| formula | symmetry | system | method | result |
|---|---|---|---|---|
| CoMnB2 | Pmc21 | at a pressure of 4 GPa | GGA-PBEsol | largest Co–ligand distance in the first coordination shell 2.128 Å; ΔV/V -1.280 % |
| TiFe5 | F-43m | - | SevenNet-l3i5 (machine-learned potential) | v_L (polycrystal) 5.208 km/s; isotropic aggregate V_S 2.788 km/s; Debye temperature from elastic constants 401.1 K |
| WC-type RuB | - | - | GGA-PBEsol | reflectivity at 589 nm 44.57 %; 589 nm refractive index 3.591; optical extinction coefficient at a wavelength of 589 nm 2.199; 193 nm refractive index 2.352; optical extinction coefficient at a wavelength of 193 nm 2.067 |
| V2HgO6 | Amm2 | - | GGA-PBEsol | formation energy from the elements -1.78 eV atom⁻¹ |